We ran r2SCAN molecular dynamics on the Al recoil in Al2O3 (alumina) (corundum lattice, primary knock-on atom with 6 bonds to O, 190-atom simulation cell at 0 K, initial velocity along [1 -0.12 -0.88 -0.05], 38° off the direction of a bond partner, impact parameter 0.8 Å for the Al atom 2.7 Å ahead, one run at a recoil energy of 81 eV) and found that its number of Al lattice sites left unoccupied is 0.00, its number of O lattice sites left unoccupied is 1, its number of displaced atoms remaining (interstitial, off-site or antisite) is 2, its like-atom replacement count is 0.00 and its final PKA displacement is 0.0 Å.